crystal & case & functional & Bader charge of As (one atom 3.4 Å from the defect's centre) [e] & Bader charge of As (mean over 2 atoms 3.7 Å from the defect's centre) [e] & Bader charge of Ga (mean over 2 atoms 4.1 Å from the defect's centre) [e] & Bader charge of As (one atom 4.2 Å from the defect's centre) [e] & Bader charge of Ga (mean over 2 atoms 4.2 Å from the defect's centre) [e] & Bader charge of Ga (one atom 5.0 Å from the defect's centre) [e] \\
\hline
AsGa & native As interstitial (As$_{i}$), charge state +1 & DFT (r2SCAN) & -0.65 & -0.65 & 0.67 & -0.64 & 0.65 & 0.68 \\